DFT results

At the revPBE level, InGa6AlN8 (space group P-42m, tetragonal) (biaxial ε∥ = -1.2%, (001) plane) shows a calculated direct band gap of 1.580 eV.
At the DFT (PBEsol) level, Au4VO4 (space group I-42m, tetragonal) shows an E_form of -0.7 eV per atom.
At the PET-MAD-S 1.6 (machine-learned potential) level, Au2InScF6 (space group Fm-3m, cubic) (remark: without LO-TO splitting) shows a highest Γ-point phonon frequency of 471 cm^-1.
At the SevenNet-l3i5 (machine-learned potential) level, AuCu9In2 (space group Cmmm, orthorhombic) (external pressure of 6 GPa) shows a volume of 13 Å³ per atom.
According to SevenNet-l3i5+D3(BJ) (machine-learned potential), In4TeSeS2 (space group P3m1, trigonal) has a volume of 29 Å³ per atom.
According to r2SCAN meta-GGA, a two-dimensional structure of SnPtS4 (uniaxially strained by +1% along a shortest lattice vector) has a calculated energy band gap of 1.5 eV.
According to PET-MAD-S 1.6+D3(BJ) (machine-learned potential), zinc-blende GaSb (space group F-43m) (-1% biaxial strain in the (001) plane) has a strain energy of 1.317 meV per atom and a ⟨σ∥⟩ (tension positive) of -0.773 GPa.
At the DFT (PBEsol) level, Ag2Ge2O3 (space group R-3m, rhombohedral) (external pressure of 3 GPa) (remark: without LO-TO splitting) shows a highest Γ-point phonon frequency of 670 cm^-1.
At the DFT (PBE) level, a sheet of WTiTe4 shows a N(E) within ~0.2 eV of EF of 0.708 states/eV per atom.
According to DFT (PBE), Cs3La3Si2Cl4 (space group Cc) has a calculated direct band gap of 0.768 eV.
According to r2SCAN meta-GGA, ZnSiO3 (space group Imm2, orthorhombic) (space group Cm before optimization) has an E_form of -2.3 eV per atom. In experiments on ZnSiO3 (phase not stated), the formation enthalpy is -294.6 kcal/mol (298 K).
According to DFT (PBEsol), LuNbO4 (space group I4_1/amd, tetragonal) (at the lattice parameters of DyNbO4) has a calculated energy band gap of 4.0 eV.
According to DFT (PBE), face-centered cubic Ir has a C44 of 260.0 GPa, a polycrystalline Poisson's ratio ν (Hill average) of 0.235, a polycrystalline P-wave velocity of 5.420 km s⁻¹, a polycrystalline shear wave velocity of 3.189 km s⁻¹ and a Debye temperature from elastic wave velocities of 431.9 K. In experiments on it, the C44 is 263 GPa (fcc), the Poisson's ratio is 0.26, the longitudinal speed of sound is 5380 m/s (fcc, 293 K), the transverse speed of sound is 3.14 km/s (cubic, 0 K) and the Debye temperature is 420 K (cubic).
At the DFT (PBEsol) level, Sc2InN3 (space group P-3m1, trigonal) shows a lowest q = 0 optical phonon frequency ν_opt (minus sign if imaginary) of 119.8 cm^-1, a mean high-frequency relative permittivity of 9.521 and a directionally averaged long-wavelength refractive index of 3.086.
According to DFT (PBE), ZrSi4C3Ge2 (space group P3m1, trigonal) has an E_form of 0.0 eV per atom.
At the revPBE level, TaWMo2 (space group P2/m, monoclinic) (biaxial ε∥ = +2%, (001) plane) shows a N(E) within ~0.2 eV of EF of 0.439 states/eV per atom, a ⟨vF⟩ of 6.866 10⁵ m/s and a ⟨σ∥⟩ (tension positive) of 7.580 GPa.
At the DFT (PBEsol) level, B2 PdMn (+3% biaxial strain in (110), no Poisson relaxation) shows a net magnetization of 0.0 μB per atom.
At the r2SCAN meta-GGA level, BiRuO3 (space group R3m, rhombohedral) shows a calculated energy band gap of 0.0 eV.
At the DFT (PBE) level, La2YLuO6 (space group Pm, monoclinic) shows a minimum distance from Lu to its nearest neighbors of 2.183 angstrom and a distance from Lu to its farthest first-shell neighbor of 2.370 angstrom.
At the DFT-LDA level, Hg2SeTe (space group P3m1, trigonal) shows a volume of 31 Å³ per atom.
At the PBE+D3(BJ) level, NbWMo2S8 (space group Cm, monoclinic) (external pressure of 6 GPa) (remark: doubtful) shows a N(E) within ~0.4 eV of EF of 0.233 states/eV per atom.
According to PET-OMat-S (machine-learned potential), PbSiGe2 (space group Pm, monoclinic) (P1-type order, 67% pairs of dissimilar atoms) has a polycrystalline shear wave velocity of 2.032 km s⁻¹ and a Debye temperature from elastic wave velocities of 224.4 K.
At the WC level, AgAuSb (space group P4/nmm, tetragonal) shows a N(E) within ~0.4 eV of EF of 0.357 states/eV per atom.
According to DFT (PBE), CdZnPt2F12 (space group P-1, triclinic) has a cell parameter a of 5.194 angstrom, a length of lattice vector b of 5.582 angstrom, a unit cell dimension c of 9.165 angstrom, a volumetric mass density of 5.881 g/cm3 and a mean nearest-neighbour distance of 1.985 angstrom.